At the r²SCAN with spin-orbit coupling level, MgIn2Se4 (#82) shows a ΔSO (r2SCAN+SOC) of 0.362 eV, a valence-band-edge spin splitting calculated with r²SCAN of 0.000 meV, a r2SCAN Rashba coefficient αR at the valence band maximum of 0.07 eV Å, a CBM spin splitting (r2SCAN) of 0.000 meV and a r²SCAN conduction-band-edge Rashba constant of 0.06 eV Å.